Li$_2$AtBr in P3m1
functional: r2SCAN+rVV10
volume: 29.7 Å3/atom

Cr2Co5Ir in Amm2
functional: DFT-r2SCAN
volume: 11.7 Å3/atom

FeRuRh$_2$ in I4/mmm
functional: DFT-r2SCAN
volume: 13.4 Å3/atom

HoBi(AsO$_4$)$_2$ in I$\bar{4}$m2
functional: DFT-r2SCAN
volume: 13.6 Å3/atom

SrZnPuO$_5$ in C2/c
functional: r2SCAN+U
volume: 15.2 Å3/atom

La$_2$Rh$_4$GeAs$_3$ in P$\bar{4}$m2
functional: DFT-r2SCAN
volume: 18.6 Å3/atom

NpCl$_6$ in R$\bar{3}$
functional: r2SCAN+rVV10
volume: 28.3 Å3/atom

Pt3Zn5 in Cmmm
functional: DFT-r2SCAN
volume: 14.1 Å3/atom

Na$_2$Ca$_3$PaSe$_6$ in C2/m
functional: r2SCAN+rVV10
volume: 25.7 Å3/atom

Rb2HoYSe4 in P2/m
functional: r2SCAN+rVV10
volume: 29.9 Å3/atom

YSnO2N in P63cm
functional: DFT-r2SCAN
volume: 13.7 Å3/atom

Sc$_8$Sb in I4/mmm
functional: DFT-r2SCAN
volume: 24.0 Å3/atom

SnP2H8Br6 in Fm-3m
functional: r2SCAN+rVV10
volume: 19.4 Å3/atom

HfPd$_2$Pt in I4/mmm
functional: DFT-r2SCAN
volume: 16.0 Å3/atom

La$_{11}$Cu$_4$Al$_9$ in Cmmm
functional: DFT-r2SCAN
volume: 25.4 Å3/atom

KCmO$_2$ in R$\bar{3}$m
functional: DFT-r2SCAN
volume: 17.3 Å3/atom

CaRu$_2$CP in Cmcm
functional: DFT-r2SCAN
volume: 14.7 Å3/atom

K$_2$IrH$_6$ in Fm$\bar{3}$m
functional: DFT-r2SCAN
volume: 15.2 Å3/atom

Cu3Se8 in R-3
functional: DFT-r2SCAN
volume: 20.6 Å3/atom

NiPt$_5$Ag$_2$ in I4/mmm
functional: DFT-r2SCAN
volume: 15.2 Å3/atom

TaOBrCl$_2$ in C2/m
functional: r2SCAN+rVV10
volume: 23.6 Å3/atom

MgPd14In in P4/mmm
functional: DFT-r2SCAN
volume: 15.2 Å3/atom

YIn$_2$Bi in P4/mmm
functional: r2SCAN+rVV10
volume: 26.2 Å3/atom

SrLa$_3$Ni$_8$ in R3m
functional: DFT-r2SCAN
volume: 16.3 Å3/atom